First-principles data

1. α-cristobalite SiO2(101) with 4.9 OCH3 per nm², reaction SiMe3(NMe2) → SiMe3* + NMe2* (opening one of the surface's Si-O bonds; SiMe3(NMe2) = (dimethylamino)trimethylsilane), 1.63 nm² cell: rev-vdW-DF2//r2SCAN+rVV10 (remark: r2SCAN+rVV10 missed its lab check on barriers; a lower path may exist) transition-state energy (relative to the separated reactants) 2.87 eV
2. amorphous Al2O3 with 7.2 OH per nm², reaction [C5H7O2]* + Mo(C6H6)2 → [C5H7O2]Mo(C6H6)* + C6H6 at a full inhibitor layer of acetylacetone (enol) (bound by Hacac + OH* → C5H7O2* + H2O; 3.6 per nm²), 1.11 nm² cell: r2SCAN+rVV10 (remark: not checked against measurements; a structure isn't fully relaxed; from a constrained structure, not a true saddle; one patch of a glass that a learned potential made; the slab has a lower form; the top may be a constrained point on the way into the layer; the true top may be higher) transition-state energy (relative to the separated reactants) 1.32 eV
3. clean Ru(0001), reaction RuCp2 → C10H9Ru* + H* (by C-H scission; RuCp2 = bis(cyclopentadienyl)ruthenium) at a full inhibitor layer of trimethoxy(propyl)silane (bound by Si(nPr)(OMe)3 → SiC6H15O3* + ½ H2; 1.9 per nm²), less one molecule per cell,, 1.57 nm² cell: r2SCAN+rVV10 (remark: not checked against measurements; the top may be a constrained point on the way into the layer) transition-state energy (relative to the separated reactants) -0.55 eV, shift of the transition-state energy by the inhibitor (inhibited less uninhibited surface, each at its best site) 1.53 eV
4. a-HfO2 slab with 6.7 surface OH per nm², reaction [C6H6N]* + Hf(MeCp)2Me(OMe) → Me* + [C6H6N]Hf(MeCp)2(OMe) (Hf(MeCp)2Me(OMe) = methoxo(methyl)bis(methylcyclopentadienyl)hafnium) at a full inhibitor layer of aniline (bound by aniline + OH* → C6H6N* + H2O; 4.2 per nm²), less one molecule per cell,, 1.19 nm² cell: ωB97M-V//r2SCAN+rVV10 (remark: not checked against measurements; one patch of a glass that a learned potential made) transition-state energy (relative to the separated reactants) 1.09 eV, activation barrier (from the adsorbed state) 2.20 eV, reaction energy (from the separated reactants to the adsorbed products) -0.52 eV, reaction energy (from the separated reactants to the separated products) 0.68 eV
5. a-Si3N4 with an areal density of 4.3 per nm² for NH2 and 4.3 per nm² for NH, reaction [C5H7O2]* + HfCp2Cl2 → Cl* + [C5H7O2]Hf(C5H5)2Cl (HfCp2Cl2 = dichlorobis(cyclopentadienyl)hafnium) at a full inhibitor layer of acetylacetone (enol) (bound by Hacac + NH2* → C5H7O2* + NH3; 3.4 per nm²), 1.16 nm² cell: optB88-vdW//r2SCAN+rVV10 (remark: not checked against measurements; from a constrained structure, not a true saddle; its edge-sharing tetrahedra may be unusually reactive; one patch of a glass that a learned potential made; the slab has a lower form) transition-state energy (relative to the separated reactants) 4.73 eV, activation barrier (from the adsorbed state) 5.68 eV
6. bare W(110), reaction MoO2Cl2 → MoO2Cl2* (between the inhibitors) at a full inhibitor layer of acetylacetone (enol) (bound by Hacac → C5H7O2* + ½ H2; 2.7 per nm²), 1.48 nm² cell: rev-vdW-DF2//r2SCAN+rVV10 (remark: not checked against measurements; the top may be a constrained point on the way into the layer) transition-state energy (relative to the separated reactants) -0.03 eV, activation barrier (from the adsorbed state) 0.49 eV
7. bare TiN(100) surface, reaction [C5H7O2]* + Mo(C6H6)2 → [C5H7O2]Mo(C6H6)* + C6H6 at a full inhibitor layer of acetylacetone (enol) (bound by Hacac → C5H7O2* + ½ H2; 3.4 per nm²), 1.78 nm² cell: rev-vdW-DF2//r2SCAN+rVV10 (remark: not checked against measurements; a higher saddle may lie on the way; a spectator ligand has slipped on or left its metal; a structure isn't fully relaxed; an unconfirmed saddle) transition-state energy (relative to the separated reactants) 3.61 eV
8. clean Cu(111), reaction Ru(dmbd)(CO)3 → Ru(CO)3* + dmbd* (Ru(dmbd)(CO)3 = tricarbonyl(2,3-dimethylbutadiene)ruthenium) at a full inhibitor layer of ethanol (bound by EtOH → C2H5O* + ½ H2; 4.7 per nm²), less one molecule per cell,, 1.48 nm² cell: optB88-vdW//r2SCAN+rVV10 (remark: not checked against measurements; from a constrained structure, not a true saddle; the inhibitors move aside, over an unknown barrier) transition-state energy (relative to the separated reactants) -0.10 eV, activation barrier (from the adsorbed state) 0.73 eV